Simulation summary

ωB97M-V//r2SCAN+rVV10 run on α-cristobalite SiO2(101) with 4.9 NH2 per nm², reaction N-H* + HfCl4 → N-HfCl3* + HCl (first ligand exchange), 1.63 nm² cell (remark: r2SCAN+rVV10 missed its lab check on barriers; the surface is metastable, as it has a lower form) finished: Ea from the adsorbed state = 1.32 eV, TS energy vs. separated reactants = -0.52 eV, Ea,rev (from adsorbed products) = 0.19 eV, ΔE‡_overall, largest rise from any state to a subsequent one, desorption step included = 1.41 eV
HSE06-D3(BJ)//r2SCAN+rVV10 run on Si(100)-(2×1), with one Cl on each dimer atom, etch step (*Si)SiCl3 → *SiCl + SiCl2(g) (SiCl2 leaving; once the site has reacted with 2 HCl), 1.18 nm² cell (remark: r2SCAN+rVV10 missed its lab check on barriers; includes the strain of a crowded layer) finished: activation barrier = 1.69 eV, reverse activation barrier relative to the adsorbed products = 0.71 eV